Formula & Space group & Theory & Remark & Mixing energy relative to NbMoSe$_{3}$Te and NbMoSe$_{3}$S in the P3m1 structure [meV/atom] \\
\hline
Nb$_{2}$Mo$_{2}$Se$_{6}$TeS & P3m1, No. 156 & SevenNet-l3i5 (machine-learned potential) & doubtful: it includes the strain energy of another functional's geometry & 2.205 \\